Ta2NbWC4 (R3m)
functional: N12
calculated band gap: 0.00 eV

WSi7C8 (Pm, no. 6)
functional: DFT-PBEsol
density of states within about 0.4 eV of the Fermi level: 0.173 states/eV per atom

MgCd7SSe7 (P3m1, no. 156), S_Se[0] (site 6 of 7), 48-atom host supercell
functional: DFT-r2SCAN
calculated widest gap near the Fermi level: 1.225 eV
calculated gap between filled and empty levels: 1.225 eV

(11-20)-oriented CsAcS2 surface (R-3m, no. 166), 4.4 Å thick
functional: DFT-HSE06
surface energy: 0.45 J/m²

ZrCrGe (P-62m, no. 189)
functional: PBEsol+DMFT
calculated band gap: 0.00 eV

Cs2NaTlF6 (Fm-3m, no. 225), V_Na[0], 40-atom host supercell
functional: r²SCAN+D3(BJ)-ATM
net spin moment of the cell: 1 μB
largest spin moment on one atom: 0.101 μB

Sc8Se (P-62m, no. 189)
functional: DFT-r2SCAN
calculated band gap: 0.00 eV

CsCl-type ScCo, Ir_Co, 1 in every 16 substituted
functional: r²SCAN+rVV10
substitution energy: -1.77 eV